crystal & symmetry & case & theory & ratio of maximum to minimum directional lattice thermal conductivity at 300 K from r2SCAN+U with van der Waals corrections & average phonon linewidth-to-frequency ratio at 300 K from r2SCAN+U+vdW [%] & relative contribution of phonon coherences to the lattice thermal conductivity at 300 K (BTE, r2SCAN+U) [%] \\
\hline
monoclinic Mg$_2$VI$_6$ & C2/m & temperature: 300 & Boltzmann equation in r2SCAN+U+rVV10 & 7.3 & 3.5 & 4.00 \\